DFT results

With harmonic transition-state theory on optB88-vdW//rev-vdW-DF2, we obtain for the reaction CH2C* → CHC* + H* on Ru(10-11) (remark: the same calculation in rev-vdW-DF2 missed its lab check on barriers) a decadic logarithm of the forward rate coefficient in s⁻¹ at 200 °C of 9.4, a decadic logarithm of the forward rate coefficient in s⁻¹ at 300 °C of 10.0, a decadic logarithm of the forward rate coefficient in s⁻¹ at 400 °C of 10.5 and a log10 of the site-normalized backward rate constant in s⁻¹ at unit coverages, 300 °C of 7.2. With harmonic transition-state theory on optB88-vdW//rev-vdW-DF2, we obtain for the surface step BH$_{3}$* + Br* → BH$_{2}$* + HBr* on the (111) face of molybdenum (remark: the same calculation in rev-vdW-DF2 missed its lab check on barriers; only an estimate, as no saddle converged) a log10 of the forward reaction rate per site in s⁻¹ at unit coverages and 200 °C of -11.4, a log10 of the forward reaction rate per site in s⁻¹ at unit coverages and 300 °C of -7.1, a log10 of the forward reaction rate per site in s⁻¹ at unit coverages and 400 °C of -4.0 and a log10 of the site-normalized backward rate constant in s⁻¹ at unit coverages, 300 °C of 11.7. With harmonic transition-state theory on optB88-vdW//rev-vdW-DF2, we obtain for the reaction Al(CH3)F2* → Al(CH3)F* + F* on Rh(111) (remark: the same calculation in rev-vdW-DF2 missed its lab check on barriers; the saddle has no imaginary mode on a rigid slab) a decadic logarithm of the forward rate coefficient in s⁻¹ at 200 °C of 1.0, a decadic logarithm of the forward rate coefficient in s⁻¹ at 300 °C of 3.2, a decadic logarithm of the forward rate coefficient in s⁻¹ at 400 °C of 4.7, a log10 of the site-normalized backward rate constant in s⁻¹ at unit coverages, 300 °C of 10.9 and a log10 of the reactive sticking coefficient at 300 °C of -3.0.